Simulation summary

Q: What does PBEsol ΔSCF on r2SCAN+rVV10 geometries give for a Ni atom (in C3NiO3; bonded to 3 C, and to 2 Ni and Al of the surface) of reacted Ni(CO)4 (split into C3NiO3 (on Al and Ni) and CO (on Ni)) on bare, unpassivated (110) NiAl (adsorbed at a surface density of 1.08 × 10¹⁴ per cm²) (remark: its lab check passed, but had no case like this; other products may be lower; less sure for a transition metal in a compound)?
A: The Fermi-referenced Ni 2p3/2 XPS binding energy calibrated to a single measured peak is 853.76 eV and the Ni 2p3/2 chemical shift referenced to the substrate's own Ni 2p3/2 line is 0.88 eV.

Q: What does r2SCAN ΔSCF on r2SCAN+rVV10 geometries give for a surface Ni atom (bonded to 4 Si, and to Cl of the adsorbate; 0.1 Å above the adsorbate-free surface's top heavy atom; one of 2 alike) beside reacted MoCl5 (split into Cl4Mo (on Ni and Si) and Cl (on Si)) on bare NiSi(010), in the setting Pnma, whose b is the shortest axis (coverage 0.89 per nm²) (remark: its lab check passed, but had no case like this; the thin slab distorts; the surface is metastable, as it has a lower form; its calibration, in a metal, may not carry over; other products may be lower)?
A: The Fermi-referenced Ni 2p3/2 XPS binding energy calibrated to a single measured peak is 852.80 eV.